Calculated properties

crystal; symmetry; system; theory; remark; result
amorphous indium-gallium oxide (1:2 In:Ga); -; "O atom (bonded to 3 Ga; 2.60 Å from the defect) at interstitial H (charge -1; as a hydroxyl; nearest metals Ga at 2.4 Å, Ga at 2.6 Å, In at 2.7 Å, Ga at 2.9 Å and In at 2.9 Å)"; LAK on r²SCAN geometries; "such values missed their lab check; a learned potential made the glass; metals trap two of the electrons, and in HSE06 such forms are almost never as stable as charge +1; includes a lasting rearrangement of the glass"; quadrupole coupling C_Q of ¹⁷O 5.74 MHz
α-cristobalite SiO2(101) surface with 4.9 single silanol groups/nm²; -; "reaction O-Ta(NMe2)4* + NH2 → O-Ta(NMe2)3(NMeCH2)* + NH3 (hydrogen abstraction by a radical; following O-H* + Ta(NMe2)5 → O-Ta(NMe2)4* + HNMe2; the grafted Ta is bonded to one O of the surface), 1.63 nm² cell"; r²SCAN+rVV10; "not checked against measurements; depends by tenths of an eV on whether the radical is hydrogen-bonded; depends on whether the radical takes a hydrogen bond"; "activation barrier (from the adsorbed state) 0.01 eV; transition-state energy (relative to the separated reactants) -0.13 eV; reverse barrier (from the adsorbed products) 0.96 eV; overall barrier (largest rise from any state to a later one, desorption included) 0.14 eV"
hydroxylated monoclinic HfO2(001), with 7.6 bridging OH per nm², then modified (OH replaced by Cl: 5.7 per nm²); -; recoil ejection of HfCl from the surface, kick along the outward normal to the group HfCl as a whole with ligands that it shared with its neighbours, which has 4 Hf-O, 1 Hf-Cl and 1 Cl-Hf bonds to the surface and whose Hf lies 2.52 Å below the highest atom, 1.06 nm² cell at 0 K, one trajectory after a recoil of 13.77 eV, the departing fragment being the kicked atoms with any ligands that hung on them, less any that have broken away; r²SCAN molecular dynamics; may be off, as the trajectory didn't conserve energy well; "kinetic energy of the departing fragment along the normal (at 247.3 fs) 0.16 eV; kinetic energy of the departing fragment along the normal (at 414.84 fs) 0.36 eV; kinetic energy of the departing fragment along the normal (at 575.34 fs) 0.04 eV"
the reaction Zn(C2H5)2* → Zn(C2H5)* + C2H5* on Mo(110) precovered with 5.3 I per nm²; -; 1.12 nm² cell; harmonic transition-state theory on RPBE//rev-vdW-DF2; may be too fast, as any rise to the separated fragments isn't counted; log10 of the reaction probability per collision from the gas (300 °C, if the layer doesn't block it) -14.4
hydrogen-terminated silicon (100)-(2×1) with singly capped dimer atoms and 5.1 × 10¹⁴ cm⁻² of iodine in place of hydrogen; -; recoil ejection of I from the surface, kick along the outward normal to the I atom, which has 1 I-Si bond to the surface and is outermost, 1.18 nm² cell at 0 K; r²SCAN molecular dynamics; not checked against measurements; "outward kinetic energy left to the I once it has escaped (estimated after a recoil of 4.136 eV) 0.15 eV; outward kinetic energy left to the I once it has escaped (estimated after a recoil of 4.364 eV) 0.41 eV"
aqueous conversion of [Pd(C5H7O2)(OH)(H2O)] (square planar, singlet, ligand bound by 2 carbonyl O) to [Pd(C5H7O2)(OH)(H2O)2] (square planar, singlet, ligand bound by 1 C); -; "balanced by liquid water; ligand, in any protonation state: acetylacetonate"; PBE0-D3(BJ)/SMD//B3LYP-D4 with no outer waters; not checked against measurements; standard Gibbs energy change at 25 °C 31.7 kJ/mol
diamond (carbon); -; B_{C}-O_{C} complex, in its lowest form at each charge; r²SCAN; -; "lowest principal value of the elastic dipole (positive if it expands the crystal) (charge 0) 2.8 eV; middle principal value of the elastic dipole (positive if it expands the crystal) (charge 0) 3.8 eV; highest principal value of the elastic dipole (positive if it expands the crystal) (charge 0) 26.4 eV"
molybdenum monocarbide (MoC); P-6m2; vacancy-assisted Na migration, on Mo's site, paired with a vacancy of Mo; RPBE on r²SCAN geometries; "not checked against measurements; the host rearranges differently round the pair and the lone vacancy"; solute-vacancy binding energy (positive if they attract) 1.16 eV
α-Al2O3; R-3c; N on O's site next to Si on Al's site, charge +1, C1 symmetry; RPBE at r²SCAN's lattice; -; "mean distance from Si to 3 O neighbours (for the defect's Si) 1.801 Å; bond length N-Si (at the defect) 1.790 Å"
tantalum trialuminide (TaAl3); I4/mmm; D022 structure, under a constant hydrostatic tension of 2 GPa, in tension along [100], other stresses relaxed, stress and strain counted from the hydrostatic state; GGA-PBEsol; -; "true tensile stress (at 1% tensile strain) 2.07 GPa; true tensile stress (at 2.5% tensile strain) 5.07 GPa; true tensile stress (at 5% tensile strain) 9.83 GPa; true tensile stress (at 7.5% tensile strain) 14.0 GPa; true tensile stress (at 10% tensile strain) 17.3 GPa; true tensile stress (at 12.5% tensile strain) 19.7 GPa"
OH-terminated amorphous InGaZnO4 (6.9 OH nm⁻²); -; "band of the bend of OH bonded to two Zn (the lower in wavenumber of 2 such; one mode per cell) at the reacting site after the step O-HfCl3* + H2O → O-HfCl2(OH)* + HCl (earlier: HfCl4 binds at O-H and loses Cl as HCl), 1.2 nm² cell"; rev-vdW-DF2; "such values missed their lab check in r2SCAN+rVV10; one small patch, and a learned potential made the glass; other bonds also changed, which the equation doesn't show; the product may have lower forms; less sure, as it couples to atoms that were held"; harmonic wavenumber 774 cm-1
monoclinic ZrO2; P21/c; Hg on Zr's site, charge -1, spin 1/2, about C1 symmetry, nucleus: Zr with 7 O at 2.01 to 2.33 Å, 4.67 Å from the atom with the most spin; DD-PBE0 on HSE06 geometries; "this charge is never the stable one; the isotropic part is numerically unsure by about 3 MHz; the isotropic part lacks core polarization"; isotropic ⁹¹Zr hyperfine coupling a -15.6 MHz
BH3* dissociation to BH2* + H* on F/Rh(111) with 11.9 F atoms/nm²; -; 1.01 nm² cell; harmonic transition-state theory on rev-vdW-DF2; this method missed its lab check on clean surfaces' barriers; "log10 of the forward rate constant in s⁻¹ (200 °C) 10.1; log10 of the forward rate constant in s⁻¹ (300 °C) 10.7; log10 of the forward rate constant in s⁻¹ (400 °C) 11.1; log10 of the backward rate constant in s⁻¹ (300 °C, per site at unit coverages) 11.9"
TiN(001)/m-HfO2(010)/TiN(001) stack; -; "Ti atom (bonded to 1 C at 1.95 Å and 5 N at 2.08 to 2.21 Å; bonded to the added C; in the electrode's outer plane) at interstitial C (2.1 Å into the monoclinic HfO2(010) from the electrode's outer plane) in a stack"; LAK ΔSCF on r²SCAN geometries; "atoms' shifts narrowly missed their lab check; one small model of the interface; the stack has a lower, rebuilt form; includes a wider rearrangement of the stack; atoms move off their sites"; core-level Ti 2p binding-energy shift (relative to the same atom without the defect) 0.39 eV
amorphous 5:1:6 indium-gallium-zinc oxide; -; "In atom (bonded to 5 O; 3.44 Å from the defect) at an O vacancy with one H 2.1 Å away (charge -1; as H on metal; the missing O was bonded to 2 In and 2 Zn; the metals nearest to the vacant site are In at 1.4 Å, Zn at 2.2 Å, Zn at 2.6 Å, Zn at 2.7 Å and In at 2.7 Å)"; LAK on r²SCAN geometries; "such values missed their lab check, which had only other elements; a learned potential made the glass; the structure isn't a minimum in HSE06; it may ionize in a larger cell; metals trap two of the electrons, and in HSE06 such forms are almost never as stable as charge +1"; quadrupole coupling C_Q of ¹¹⁵In 125 MHz
elementary step Ir(1,3-cyclohexadiene)* → Ir(cyclo[CH2CHCHCHCHCH])* + H* over Ir(211); -; chd: 1,3-cyclohexadiene; optB88-vdW//rev-vdW-DF2; "the same calculation in rev-vdW-DF2 missed its lab check; the barrier may be far too high, as the path may not begin at the reactant's lowest pose"; activation barrier from the adsorbed reactant 0.45 eV
amorphous 2:1:2 indium-gallium-zinc oxide; -; O atom (neighbours Zn at 2.01 Å (which has 4 O), In at 2.03 Å (4 O), In at 2.10 Å (5 O)), defect-free, quenched sample 6, 1 eV broadening, energy scale calibrated to ZnO's measured peak; r²SCAN with half a core hole; "such values missed their lab check; a learned potential made the glass"; peak energy of the O K-edge absorption (5th of 5 peaks) 546.4 eV
amorphous indium-gallium oxide (3:1 In:Ga); -; "O atom (bonded to 2 In and 1 Ga; to 3 In and 1 Ga without the defect; 2.70 Å from the defect) at an O vacancy (charge +2; the missing O was bonded to 2 In and 1 Ga; nearest metals Ga at 2.1 Å, In at 2.5 Å, In at 2.7 Å, In at 3.1 Å and In at 3.2 Å)"; HSE06 on r²SCAN geometries; "such values missed their lab check; a learned potential made the glass; the sign means little, as η is near 1"; quadrupole coupling C_Q of ¹⁷O 5.25 MHz
SrO in the rock-salt structure with Be occupying 2 of the 16 Sr sites in the cell; -; one quasi-random cell, stress-free, space group P-1, pseudocubic axes a ≤ b ≤ c; GGA-PBEsol; the same calculation in PBEsol on the r2SCAN+rVV10 structure missed its lab check; "optical permittivity along a 3.70; optical permittivity along b 3.70; optical permittivity along c 3.68"
acidic In–P hydrolysis (cluster: InCl2(H2O)-PH2, model for: InP, etchant: aq. H3O⁺); -; 3 further explicit waters, etchant at 1 mol/L, hydrolysis; ωB97M-V/SMD//B3LYP-D4; "this method missed its lab check; includes the metal's uptake of water; the metal may hold too few waters"; Gibbs energy of the first transition state relative to the separated reactants (2 H transfers, 25 °C) 67.0 kJ/mol
Si-for-W substitution at the (103)[010] symmetric tilt grain boundary in WSi2 with the C11b structure; -; one antisite atom per 1.00 nm²; r²SCAN; not checked against measurements; segregation energy from a substitutional site in bulk WSi2 (negative if bound) (most stable site) -1.36 eV
diffusion of the O interstitial or interstitialcy along the Σ3 (112)[1-10] symmetric tilt grain boundary in rock-salt TiN; -; -; RPBE; not checked against measurements; "migration barrier (along [1-10]) 2.02 eV; migration barrier (along [11-1]) 3.80 eV; migration barrier in the easiest direction minus the bulk's 1.14 eV; migration barrier in the easiest direction minus the bulk's, plus the segregation energy -4.01 eV"
bixbyite diindium trioxide; Ia-3; Ti_{In}-V_{In} complex, on the In site with 6 O neighbours at a mean 2.18 Å and the In site with 6 O neighbours at a mean 2.19 Å, net spin 2 μB at charge +2 and 1 μB at charge +1; HISS; "the same atoms are lower as another defect; the host also self-traps holes; such values missed their lab check"; vertical photoionization energy (hole release from charge +2) 2.35 eV
gaseous RhCp(CO)(OH2); -; name: aqua(carbonyl)(cyclopentadienyl)rhodium; G0W0@ωB97X-D3(BJ)//ωB97X-D3(BJ); not checked against measurements; "binding energy of occupied level 19 (counted from the highest, with levels of like energy grouped) 22.3 eV; binding energy of occupied level 20 (counted from the highest, with levels of like energy grouped) 26.7 eV; binding energy of occupied level 21 (counted from the highest, with levels of like energy grouped) 33.5 eV"